* dinickel silicide in I4/mmm: DFT-r2SCAN density 6.63 g/cm³, cohesive energy 5.04 eV/atom, states at Fermi level 0.39 per eV per atom [measured: Ni2Si (orthorhombic, Pnma): density = 7.23 g/cm³]
* chromium trioxide in Ama2: r2SCAN+rVV10 density 3.02 g/cm³, energy above competing phases 42 meV/atom, cohesive energy 4.73 eV/atom [measured: density = 2.74 g/cm³, cohesive energy = 4.4911 eV per atom (rhombic, 0 K)]
* V2CoB6 in R-3m: DFT-r2SCAN density 5.32 g/cm³, cohesive energy 6.15 eV/atom, states at Fermi level 0.248 per eV per atom
* lithium orthoborate in P2/c: r2SCAN+rVV10 density 2.27 g/cm³, energy above competing phases 42 meV/atom, cohesive energy 5.22 eV/atom
* La₉Ni₂As₆Te₂ in R3̄m: DFT-r2SCAN density 6.24 g/cm³, energy above competing phases -9 meV/atom, cohesive energy 5.10 eV/atom, states at Fermi level 0.22 per eV per atom
* KPd2Pb2 in I4/mmm: DFT-r2SCAN density 8.18 g/cm³, energy above competing phases 45 meV/atom, cohesive energy 3.23 eV/atom, states at Fermi level 0.31 per eV per atom
* double perovskite Cs2AgAsCl6 in Fm-3m: r2SCAN+rVV10 density 3.97 g/cm³, energy above competing phases -5 meV/atom, cohesive energy 3.07 eV/atom
* gadolinium orthoferrite in Pnma: r2SCAN+U density 7.51 g/cm³ [measured: density = 7.531 g/cm³ (single crystal, X-ray density, X-ray diffraction)]
* HoAlSn in Cmcm: DFT-r2SCAN density 7.41 g/cm³, energy above competing phases 62 meV/atom, states at Fermi level 0.34 per eV per atom
* TiO in Pm-3m: r2SCAN+U density 4.67 g/cm³, states at Fermi level 0.355 per eV per atom [measured: TiO (cubic, Fm-3m): density = 4.93 g/cm³]
* B₅CN in C2: DFT-PBE density 2.70 g/cm³, energy above competing phases 128 meV/atom, cohesive energy 6.64 eV/atom
* CsAgSe in Cmcm: DFT-PBE density 4.53 g/cm³, energy above competing phases 17 meV/atom, cohesive energy 2.67 eV/atom
* calcium lanthanum cobalt carbide (CaLa₃Co₃C₃) in Imm2: DFT-r2SCAN density 5.44 g/cm³, cohesive energy 5.23 eV/atom, states at Fermi level 0.45 per eV per atom
* wolframite indium niobate: DFT-r2SCAN density 6.22 g/cm³, energy above competing phases -54 meV/atom, cohesive energy 5.88 eV/atom
* Gd-Fe-Ir compound Gd₂FeIr₃ in R3̄m: DFT-PBE density 14.70 g/cm³, energy above competing phases -41 meV/atom, cohesive energy 6.40 eV/atom, states at Fermi level 0.77 per eV per atom
* perovskite sodium iron trifluoride: DFT-r2SCAN density 3.75 g/cm³, energy above competing phases 27 meV/atom, cohesive energy 4.30 eV/atom
* ordered Ta₀.₅Nb₀.₅Se₂ in P6̄m2: r2SCAN+rVV10 density 7.32 g/cm³, energy above competing phases 0 meV/atom, cohesive energy 5.29 eV/atom, states at Fermi level 0.37 per eV per atom
* Rb₂K₄Kr₃Te₃ in I4/mmm: DFT-r2SCAN density 3.42 g/cm³, energy above competing phases 50 meV/atom, cohesive energy 1.86 eV/atom
* rubidium ytterbium hydride (RbYbH₃) in Pm3̄m: DFT-PBE density 4.72 g/cm³, energy above competing phases 80 meV/atom, cohesive energy 2.19 eV/atom, states at Fermi level 0.36 per eV per atom
* lithium magnesium manganese sulfide (LiMgMn₂S₄) in Imma: DFT-r2SCAN density 3.29 g/cm³, energy above competing phases 35 meV/atom, cohesive energy 3.94 eV/atom, states at Fermi level 0.23 per eV per atom
* lithium aluminum rhodium sulfide (Li₂AlRhS₄) in C2/c: DFT-r2SCAN density 3.58 g/cm³, energy above competing phases 16 meV/atom, cohesive energy 4.21 eV/atom
* sodium manganese phosphide (NaMnP) in P4/nmm: DFT-r2SCAN density 3.22 g/cm³, energy above competing phases -161 meV/atom, cohesive energy 3.28 eV/atom [measured: density = 3.13 g/cm³ (Cu2Sb type, measured density)]
* NaFe2F5 in P21/m: DFT-PBE density 3.83 g/cm³, energy above competing phases 100 meV/atom, cohesive energy 4.18 eV/atom
* BaMgTe2 in Pnma: r2SCAN+rVV10 density 4.77 g/cm³, energy above competing phases 29 meV/atom, cohesive energy 3.81 eV/atom